Calculated properties

1. BaNi5Si3 (space group Cmcm): r2SCAN mean Bader charge (Ba) 1.21 e, mean Bader charge (Ni) -0.35 e, mean Bader charge (Si) 0.18 e
2. Y3Co2Ge4 (space group C2/m): r2SCAN mean Bader charge (Y) 1.62 e, mean Bader charge (Co) -0.39 e, mean Bader charge (Ge) -1.02 e
3. C7H10B2O5 (space group P-1): r²SCAN+rVV10 mean Bader charge (C) -0.08 e, mean Bader charge (H) 0.29 e, mean Bader charge (B) 2.30 e, mean Bader charge (O) -1.39 e
4. NaP7 (space group I4_1/acd): r2SCAN mean Bader charge (Na) 0.86 e, mean Bader charge (P) -0.12 e
5. Ba6InI5 (space group C2/m): r²SCAN+rVV10 mean Bader charge (Ba) 1.20 e, mean Bader charge (In) -2.26 e, mean Bader charge (I) -0.99 e
6. LiCa3Si2N5 (space group C2/c): r2SCAN mean Bader charge (Li) 0.88 e, mean Bader charge (Ca) 1.47 e, mean Bader charge (Si) 3.11 e, mean Bader charge (N) -2.30 e
7. Ac2MgCrO6 (space group P2_1/c): r²SCAN+U mean Bader charge (Mg) 1.75 e, mean Bader charge (Cr) 2.07 e, mean Bader charge (Ac) 2.28 e, mean Bader charge (O) -1.40 e
8. MoCrCoIr (space group Pmmm): r2SCAN mean Bader charge (Mo) 0.59 e, mean Bader charge (Cr) 0.75 e, mean Bader charge (Co) -0.11 e, mean Bader charge (Ir) -1.23 e
9. Sb3AsTe6 (space group P2_1/m): r²SCAN+rVV10 mean Bader charge (Sb) 0.60 e, mean Bader charge (As) 0.13 e, mean Bader charge (Te) -0.32 e
10. KTlNbCl6 (space group P-31c): r²SCAN+rVV10 mean Bader charge (K) 0.88 e, mean Bader charge (Tl) 0.79 e, mean Bader charge (Nb) 2.20 e, mean Bader charge (Cl) -0.65 e
11. SrYCoO4 (space group C2): r²SCAN+U mean Bader charge (Sr) 1.57 e, mean Bader charge (Y) 2.21 e, mean Bader charge (Co) 1.49 e, mean Bader charge (O) -1.32 e
12. C9H5CrFO3 (space group P2_1/c): r²SCAN+rVV10 mean Bader charge (Cr) 1.18 e, mean Bader charge (H) 0.13 e, mean Bader charge (C) 0.29 e, mean Bader charge (O) -1.23 e, mean Bader charge (F) -0.68 e